First-principles data

Nb2WMo2 (C2/m), (110) surface, 4.2 Å film / DFT (PBE) / mean density of states in a window of roughly ±0.2 eV centred on E$_F$ 1.160 states/eV per atom
monoclinic HfTiSi$_2$ (010) (P2$_1$/m, No. 11), 9.2 Å thick film / DFT (PBE) / mean density of states in a window of roughly ±0.2 eV centred on E$_F$ 0.467 states/eV per atom